First-principles data

We ran GGA-PBEsol on ZrSiC2 (space group R3m) and found that its reciprocal of the direction-averaged inverse hole effective mass is 0.892 m0. We ran PBE+D3(BJ) on InS (space group P-6m2) and found that its reciprocal of the direction-averaged inverse hole effective mass is 0.249 m0, its arithmetic mean of the Voigt and Reuss shear moduli is 16.55 GPa, its aggregate Young's modulus Y (VRH) is 41.82 GPa, its elastic constant C11 is 74.20 GPa and its elastic constant C12 is 26.46 GPa. We ran r²SCAN on zincospiroffite (Zn2Te3O8) (remark: doubtful) and found that its reciprocal of the direction-averaged inverse hole effective mass is 4.291 m0. When AuLiO (space group I4/mmm) is calculated with GGA-PBE, the reciprocal of the direction-averaged inverse hole effective mass is 1.779 m0, the arithmetic mean of the Voigt and Reuss shear moduli is 23.34 GPa, the aggregate Young's modulus Y (VRH) is 62.82 GPa, the elastic constant C11 is 112.3 GPa and the elastic constant C12 is 70.04 GPa.